Computed values

With r2SCAN+rVV10, we obtain for an O atom (in C4H12NO3Si; bonded to C and O; accepting an H bond from O) of the adsorbed product of the step O-SiMe2(NMe2)* + O3 → O-SiMe(NMe2)(CH2-OOOH)* (earlier: SiMe2(NMe2)2 binds at O-H and loses NMe2 as HNMe2) on α-cristobalite SiO$_{2}$(101) surface with 4.9 single silanol groups per nm² (at a coverage of 0.61/nm²) (remark: the product may have lower forms) an internuclear distance of the oxygen-carbon bond of 1.41 Å, a length of the O–O bond of 1.48 Å, a r(H···A) as hydrogen-bond acceptor from O–H of 1.95 Å and a z − z(top heavy atom of the adsorbate-free surface) of 1.5 Å. Calculations on an O atom (bonded to C, and to Mo of the surface; accepting an H bond from O) of intact adsorbed acetylacetone (enol) on bare Mo(110) (coverage 0.89 per nm²) with r2SCAN+rVV10 yield an internuclear distance of the oxygen-carbon bond of 1.37 Å, an adsorbate–surface O–Mo bond length of 2.04 Å, a r(H···A) as hydrogen-bond acceptor from O–H of 1.65 Å and a z − z(top heavy atom of the adsorbate-free surface) of 2.1 Å. With r2SCAN+rVV10, we obtain for an O atom (bonded to C, and to Si of the surface) of intact adsorbed HCHO on bare Si(100) in the p(2×2) buckled-dimer reconstruction (at a coverage of 0.85/nm²) an internuclear distance of the oxygen-carbon bond of 1.46 Å, an adsorbate–surface O–Si bond length of 1.68 Å and a z − z(top heavy atom of the adsorbate-free surface) of 1.3 Å. Calculations on an O atom (in C6MoO6; bonded to C; 2.2 Å above the adsorbate-free surface's top heavy atom; one of 4 alike) of reacted Mo(CO)6 (turned into C6H2MoNO6 (with NH2 from the slab, on Si)) on amorphous Si$_{3}$N$_{4}$ slab terminated by NH$_{2}$ (4.3 nm⁻²) and NH (4.3 nm⁻²) (at a coverage of 0.86/nm²) with r2SCAN+rVV10 (remark: one small patch, and a learned potential made the glass; the surface is metastable, as it has a lower form; other products may be lower) yield an internuclear distance of the oxygen-carbon bond of 1.15 Å.